Q: What does HSE12s give for the Sr₂MnO₃F(100) surface in P4/nmm, no. 129 (t_film = 7.6 Å) (remark: not the ground state)?
A: The magnetic moment is 0.57 μB/atom.